formula & system & theory & result \\
\hline
wurtzite GaN with Be on 25% of the cation sites and Zr on 25% of the cation sites & stress-free, one quasi-random Ga24Be12Zr12N48 cell & r2SCAN+rVV10 & effective coordination number of gallium 3.9; mean bond length of gallium atoms 1.948 Å; effective coordination number of beryllium 3.5; mean bond length of beryllium atoms 1.772 Å; effective coordination number of zirconium 4.2; mean bond length of zirconium atoms 2.087 Å \\
GaN with dual cation substitution by Ca (8.33%) and Zr (8.33%) in the layered-hexagonal (h-BN-type) phase, layers held planar & Ga$_{40}$Ca$_{4}$Zr$_{4}$N$_{48}$ SQS supercell, one configuration, coherent with wurtzite (0001) at 0% biaxial strain & r2SCAN+rVV10 & effective coordination number of gallium 3.1; mean bond length of gallium atoms 1.866 Å; effective coordination number of calcium 4.2; mean bond length of calcium atoms 2.198 Å; effective coordination number of zirconium 4.0; mean bond length of zirconium atoms 2.053 Å \\